With r2SCAN, we obtain for Sc4Co3Pd (P4/mmm) an average Bader charge of Sc of 1.47 e, an average Bader charge of Co of -1.37 e and an average Bader charge of Pd of -1.77 e.
Calculations on 119Sn Mössbauer spectroscopy of triclinic manganese iron tin oxide (Mn2FeSnO6) (P1, #1) with r2SCAN yield a Sn isomer shift δ (vs. CaSnO3 or SnO2) of 0.28 mm/s, a quadrupole splitting ΔEQ of Sn of -0.36 mm/s, a tin electric field gradient (Vzz) of 4.30 ×10²¹ V/m² and an EFG asymmetry parameter η at the Sn site of 0.14.